Calculated properties

barium strontium indium oxide (BaSr2In6O12) (space group P-6), (11-20)-oriented surface / r²SCAN / E_surf 1.03 J/m²
In10Si2O19 (space group Pm) / HSE06 / computed direct band gap 3.12 eV
BaCu2Ga intermetallic (space group R-3m) / r²SCAN / B0 56 GPa
InSbSe (space group R-3m) / HSE06 / computed bandgap 0.00 eV